First-principles data

Task: estimate the PBE result for a neutral S antisite on the Sn site (next to 3 S and 3 Se) in a sheet of Sn2PtS3Se3 (27-atom supercell).
Answer: height between the outermost atoms 3.212 Å, mean outward shift of the defect site's first shell of neighbours -0.087 Å and largest shift of a host atom 0.180 Å